Calculated properties

trigonal tungsten carbide W2C [P-31m], dilute Ga solute | r2SCAN meta-GGA (remark: it replaces W; with a chemical potential of 0.0 eV for the replaced atom) | impurity solution energy relative to its pure element 1.63 eV
triclinic SbPS4 [P-1], Te at the Sb position, 2i, frac. coords. 0.14 0.98 0.34, growth conditions minimizing the defect's E_form | r2SCAN+rVV10 with HSE06 band edges | defect formation energy E^f for a mid-gap Fermi level 0.42 eV
diamond cubic Si [Fd-3m], Se–Cl complex (Se_{Si}–Cl_{i}) | r2SCAN meta-GGA | binding energy of the complex for Se_{Si}× + Cl_{i}• ⇌ (Se_{Si}-Cl_{i})• (> 0 is attractive) 1.36 eV
(01-11) trigonal cesium cerium chloride Cs2CeCl6 surface [P-3m1], outermost layer 2 Cl, subsurface Cl, from the bulk band edges | HSE06 hybrid DFT | electron affinity (EA) 5.2 eV